We ran PBE0-D3(BJ) on the gas-phase reaction HfEtCl3 → HfHCl3 + C2H4 (remark: not checked against measurements) and found that its 298 K reaction enthalpy is 152.8 kJ mol⁻¹ and its reaction entropy change at 298 K, 1 bar is 140 J/(mol K).
We ran optB88-vdW//PBE0-D3(BJ) on the gas-phase reaction Rh(MeCp)(chd) → Rh(cyclo[CH2CHCHCHCHCH])(MeCp) + H (chd: 1,3-cyclohexadiene) (remark: not checked against measurements) and found that its ΔH_r(T = 298 K) is 332.7 kJ mol⁻¹.
When MoCl4 + (CH3)3CNH2 → Mo((CH3)3CNH)Cl3 + HCl (protonolysis, gas phase) is calculated with PW6B95-D3(BJ)//ωB97X-D3(BJ) (remark: the same calculation in ωB97M-V missed its lab check on transition metals' reaction enthalpies), the ΔH_r(T = 298 K) is 11.1 kJ mol⁻¹.
When the gas-phase reaction Al(CH3CH(CH2)CH3)2Br → Al(CH3CH(CH2)CH3)(CH3CHCH2)Br + CH3 is calculated with r2SCAN+rVV10//PBE0-D3(BJ) (remark: not checked against measurements), the ΔH_r(T = 298 K) is 285.6 kJ mol⁻¹.
We ran PBE0-D3(BJ) on the gas-phase reaction SiI3N(C(CH3)(NCH3))(CH3) → SiI3NHCH3 + CH3NCCH2 (remark: not checked against measurements) and found that its ΔH_r(T = 298 K) is 176.4 kJ mol⁻¹ and its ΔS at 298 K and 1 bar is 203 J/(mol K).
When the gas-phase reaction Sc(OiPr)3 + H2O → Sc(OH)(OiPr)2 + iPrOH is calculated with r2SCAN-D4//PBE0-D3(BJ) (remark: not checked against measurements), the 298 K reaction enthalpy is 9.7 kJ mol⁻¹.
We ran ωB97M-V//ωB97X-D3(BJ) on the gas-phase oxidative addition Ir(hfac)(CO) + H2 → IrH2(hfac)(CO) (hfac: hexafluoroacetylacetonate) (remark: this method missed its lab check on transition metals' reaction enthalpies) and found that its ΔH_r(T = 298 K) is -196.5 kJ mol⁻¹, its reaction Gibbs free energy (T = 100 °C, p = 1 bar) is -152.0 kJ mol⁻¹, its reaction Gibbs free energy (T = 200 °C, p = 1 bar) is -139.5 kJ mol⁻¹, its reaction Gibbs free energy (T = 300 °C, p = 1 bar) is -126.8 kJ mol⁻¹ and its reaction Gibbs free energy (T = 400 °C, p = 1 bar) is -114.1 kJ mol⁻¹.
When the gas-phase reaction ZrF4 + H2S → ZrF3(SH) + HF is calculated with ωB97M(2)//PBE0-D3(BJ) (remark: not checked against measurements), the 298 K reaction enthalpy is 94.1 kJ mol⁻¹.
When the gas-phase reaction CH3N(CH3)CH2CH2NCH2 → CH3N(CH2)CH3 + CH2NCH2 is calculated with rev-vdW-DF2//PBE0-D3(BJ) (remark: not checked against measurements), the ΔH_r(T = 298 K) is 259.4 kJ mol⁻¹.
When the gas-phase reaction Zr(iBu)Cl3 → ZrHCl3 + Me2C=CH2 is calculated with CCSD(T)//PBE0-D3(BJ) (remark: not checked against measurements), the 298 K reaction enthalpy is 126.1 kJ mol⁻¹.
We ran PW6B95-D3(BJ)//ωB97X-D3(BJ) on the gas-phase reaction WCl5 + Si(OCH3)(OSiH3)3 → W(OSi(OSiH3)3)Cl4 + CH3Cl (second reactant: a molecular model of a methoxy group; surface modeled: silica) (remark: not checked against measurements; strong spin-orbit coupling is left out) and found that its ΔH_r(T = 298 K) is -78.2 kJ mol⁻¹.
When the gas-phase reaction SiI3N(CH3)2 → SiI2N(CH3)2 + I is calculated with PBE0-D3(BJ), the ΔH_r(T = 298 K) is 276.3 kJ mol⁻¹ and the ΔS at 298 K and 1 bar is 145 J/(mol K).